Calculated properties

Q: What does transition-state theory on rev-vdW-DF2//r2SCAN+rVV10 give for the reaction C8H10N* + H2 → PhNMe2 + H* at a full inhibitor layer of N,N-dimethylaniline (bound by PhNMe2 → C8H10N* + ½ H2; 2.0 per nm²) on clean (110) surface of molybdenum (1.54 nm² surface unit cell, gas-phase pressure of 10 Pa) (remark: r2SCAN+rVV10 missed its lab check on layers' densities and losses; the loss may only thin the layer)?
A: The log10 of the site-normalized net reaction rate in s⁻¹ at 150 °C, with competing channels neglected is -21.3, the log10 of the site-normalized net reaction rate in s⁻¹ at 250 °C, with competing channels neglected is -13.3, the log10 of the site-normalized net reaction rate in s⁻¹ at 350 °C, with competing channels neglected is -8.7 and the log10 of the site-normalized net reaction rate in s⁻¹ at 450 °C, with competing channels neglected is -6.2.

Task: estimate the r2SCAN+rVV10 result for MoO2Cl2 adsorbed on a full inhibitor layer of aniline (bound by aniline → C6H6N* + ½ H2; 2.7 per nm²) on clean (110) surface of tungsten (in-plane cell area 1.48 nm²) (remark: not checked against measurements).
Answer: molecular ΔE_ads (negative for binding) -2.98 eV

Q: What does r2SCAN+rVV10 give for the reaction [C3H7O]* + MoO2Cl2 → Cl* + [C3H7O]MoO2Cl at a full inhibitor layer of isopropanol (bound by iPrOH → C3H7O* + ½ H2; 5.0 per nm²), less one molecule per cell, on bare TiN(100) slab (in-plane cell area 1.78 nm²) (remark: not checked against measurements)?
A: The transition-state energy relative to the separated reactants is -1.38 eV, the activation barrier from the adsorbed state is 0.64 eV and the net reaction energy with reactants and products at infinite separation is -0.04 eV.

Task: estimate the rev-vdW-DF2//r2SCAN+rVV10 result for the reaction Hf(NMe2)4 → HfC8H24N4(H)* (in which the surface's O-H bond parts, with what it took from the surface in brackets; Hf(NMe2)4 = tetrakis(dimethylamido)hafnium) at a full inhibitor layer of 1,2-ethanedithiol (bound by ethanedithiol + OH* → C2H5S2* + H2O; 3.3 per nm²) on a-HfO2 with a surface OH coverage of 6.7 per nm² (in-plane cell area 1.19 nm²) (remark: not checked against measurements; one patch of a glass that a learned potential made; other bonds change too).
Answer: reaction energy to the adsorbed products, relative to the separated reactants -1.13 eV

Task: estimate the transition-state theory on r2SCAN+rVV10 result for the reaction Ru(EtCp)2 → C14H17Ru* + H* (by C-H scission; Ru(EtCp)2 = bis(ethylcyclopentadienyl)ruthenium) at a full inhibitor layer of aniline (bound by aniline → C6H6N* + ½ H2; 3.9 per nm²), less one molecule per cell, on bare Cu(100) (1.01 nm² cell, gas at 10 Pa) (remark: not checked against measurements; assumes that the H is carried off; crowded by its periodic images; the inhibitors move aside, over an unknown barrier; with estimated vibrations).
Answer: log10 of the site-normalized net reaction rate in s⁻¹ at 150 °C, with competing channels neglected -7.1, log10 of the site-normalized net reaction rate in s⁻¹ at 250 °C, with competing channels neglected -5.9 and log10 of the site-normalized net reaction rate in s⁻¹ at 350 °C, with competing channels neglected -5.0

Q: What does HSE06-D3(BJ)//r2SCAN+rVV10 give for the reaction O-H* + HfCp2Me2 → O-Hf(C5H5)2Me* + CH4 (HfCp2Me2 = bis(cyclopentadienyl)dimethylhafnium) on wurtzite CoO(0001) with 5.7 bridging OH per nm² (a model of cobalt's native oxide) (1.40 nm² cell) (remark: not checked against measurements)?
A: The reaction energy to the adsorbed products, relative to the separated reactants is -2.02 eV, the net reaction energy with reactants and products at infinite separation is -1.62 eV, the reaction energy from the separated reactants to the separated products, with the surface annealed is -2.41 eV and the energy required to desorb the gaseous product is 0.39 eV.

Task: estimate the transition-state theory on optB88-vdW//r2SCAN+rVV10 result for RuO4 adsorbed on a full inhibitor layer of octylphosphonic acid (bound by OctPO3H2 → PC8H18O3* + ½ H2; 5.7 per nm²), less one molecule per cell, on clean (0001) surface of ruthenium (1.57 nm² surface unit cell, gas-phase pressure of 10 Pa) (remark: not checked against measurements; the adsorbed precursor is ionized, so this holds only at about one per cell; the reference layer relaxed to a lower form; with estimated vibrations).
Answer: log₁₀ of the equilibrium fractional surface coverage of the undissociated molecule at 250 °C, reactions excluded 0.0

Q: What does optB88-vdW//r2SCAN+rVV10 give for HfCl4 adsorbed on a full inhibitor layer of (dimethylamino)dimethyl(3,3,3-trifluoropropyl)silane (bound by SiMe2(C2H4CF3)(NMe2) + H* → SiC5H10F3* + C2H7N; 2.1 per nm²), less one molecule per cell, on amorphous SiO2 with 4.1 OH per nm² (1.45 nm² cell) (remark: not checked against measurements; one patch of a glass that a learned potential made; the slab has a lower form)?
A: The molecular ΔE_ads (negative for binding) is -1.00 eV.

Task: estimate the r2SCAN+rVV10 result for the reaction Mo(C6H6)* + H2 → Mo(H2)* + C6H6 (with the co-reactant's H-H bond parted) on AlN(0001), with NH2 on three in four of the top Al atoms and NH3 on the rest, carrying the product of Mo(C6H6)2 → Mo(C6H6)* + C6H6 (in-plane cell area 1.00 nm²) (remark: not checked against measurements; its electronic state is in doubt; the polar slab has an unscreened field; the precursor's own reaction is doubtful).
Answer: net reaction energy with reactants and products at infinite separation 1.56 eV